Computed values

- tetragonal ruthenium palladium nickel germanide (RuPd2NiGe2) in No. 115, +0.5% uniaxial strain along [001]: r2SCAN+rVV10 density of states within about 0.2 eV of the Fermi energy 0.734 states/eV per atom, E_strain 0.201 meV/atom, longitudinal stress in uniaxial tension (+) or compression (−) 0.760 GPa
- monoclinic zinc germanide (ZnGe) in No. 12: MS0 (remark: doubtful: it includes the strain energy of another functional's geometry) formation energy per atom 0.17 eV atom⁻¹
- Ga5P2AsSb2 in R3m: PBEsol (remark: without LO-TO splitting) ω_max(Γ) 353 cm^-1
- NaAg2AuS2 in C2/m: HSE06 atomic volume 28.2 Å³ per atom
- hexagonal intermetallic RuIr in No. 187: OFR2 atomic volume 13.8 Å³ per atom
- tetragonal Cd4SeSPo2 in No. 82: BLYP+SOC (remark: doubtful: it includes the strain energy of another functional's geometry) formation energy per atom -0.43 eV atom⁻¹
- Al6BAs7 in R3m: PBEsol hole effective mass m_h* harmonically averaged over directions 0.177 m_0
- rhombohedral intermetallic Ti2W3 in No. 166: OFR2 density of states within about 0.2 eV of the Fermi energy 1.115 states/eV per atom
- orthorhombic intermetallic MgZrCo in No. 63: HSE06 formation energy per atom -0.03 eV atom⁻¹
- trigonal Ti3S2Se4 in No. 164: r²SCAN (remark: doubtful: it includes the strain energy of another functional's geometry) formation energy per atom -1.37 eV atom⁻¹
- cubic intermetallic Mn2FeGa in No. 216: HSE12 (remark: doubtful; without LO-TO splitting) ω_max(Γ) 220 cm^-1
- tetragonal barium hafnium zirconium oxide (Ba4Hf3ZrO12) in No. 123: PBEsol (remark: without LO-TO splitting) ω_max(Γ) 735 cm^-1